Simulation summary

crystal & space group & method & result \\
\hline
ThCu2In & P63/mmc & r2SCAN & unsigned quadrupole coupling constant (QCC) of Cu 6.83 MHz; frequency of the uppermost Cu NQR line 3.41 MHz; electric field gradient V_zz at In 9.42 ×10²¹ V/m²; quadrupole asymmetry parameter for indium 0.00; unsigned quadrupole coupling constant (QCC) of In 176 MHz; frequency of the uppermost In NQR line 29.3 MHz \\
BaCuZnGe₂ & I-4m2, tetragonal & r2SCAN & nearest-neighbour bond length d(Cu–Ge) 2.57 angstrom; nearest-neighbour bond length d(Zn–Ge) 2.57 angstrom; nearest-neighbour bond length d(Ba–Ge) 3.40 angstrom \\